Calculated properties

BaInP, film with its surfaces parallel to the (100) planes, roughly 8 angstroms thick, using the ordered phase's crystallographic axes, outermost barium atoms replaced by strontium / r²SCAN (remark: doubtful) / N(E) within ~0.2 eV of E_F 0.319 states/eV per atom
FeZnSnO₄ [Imma, #74] / GGA-PBEsol / N(E) within ~0.4 eV of E_F 0.368 states/eV per atom / spin polarization near the Fermi level -93.20 % / largest local spin magnetic moment μ_spin 3.533 μ_B
Ag2CuSbSe4 [I-42m], (100) surface, 5.7 Å film / r²SCAN / vacuum work function 5.04 eV
Ca3La2 [R-3m], (11-20) surface, 7.5 Å film / r²SCAN / surface formation energy 0.68 J/m²
Co₄Pt₃ [I4/mmm, #139] / r²SCAN / unit-cell parameter a 2.673 Å / c-axis length 25.23 Å / calculated density 15.12 g/cc / nearest-neighbor distance averaged over all atoms 2.528 Å / separation of the closest pair of atoms 2.447 Å
Ba₃YNb₂O₉ [P3̄m1, #164] / SOGGA / N(E) within ~0.4 eV of E_F 0.222 states/eV per atom
alpha-germanium monoselenide, Re-for-Ge substitution (ReGe), substituted fraction x = 1/16 / HSE / net magnetic moment of the simulation cell (spin only) 1 μ_B / largest local spin magnetic moment μ_spin 1.033 μ_B
D019 WIr₃(0001) surface, 4.4 Å slab / r²SCAN / nearest-neighbor distance averaged over all atoms 2.562 Å / slab thickness between the outermost nuclei 2.107 Å / separation of the closest pair of atoms 2.562 Å
Ba7Al13 [P-3m1], K substituting for Ba (site 2 of 4), 1 in 14 / GGA-PBEsol / unit-cell parameter a 5.950 Å / c-axis length 16.98 Å / average distance from the dopant site to its 16 nearest neighbors 3.522 Å / per-atom volume change ΔV/V_0 -0.154 %
niobium diselenide [P6₃/mmc, #194], Br-for-Se substitution (BrSe) (site 2 of 2), substituted fraction x = 1/32 / r²SCAN+D3(BJ) (remark: doubtful: the cells may differ in a second way, such as a distortion that only some of them made, so their differences needn't come from the stated change) / N(E) within ~0.4 eV of E_F 0.535 states/eV per atom
In₃GaNAs₃ [P1, #1] / GGA-PBEsol / N(E) within ~0.4 eV of E_F 0.115 states/eV per atom
La₄SbTe₇ [P4̄m2, #115], P-for-Te substitution (PTe) (site 2 of 5), substituted fraction x = 1/14 / r²SCAN / unit-cell parameter a 4.472 Å / c-axis length 18.90 Å / average distance from the dopant site to its 8 nearest neighbors 3.220 Å / per-atom volume change ΔV/V_0 -1.995 %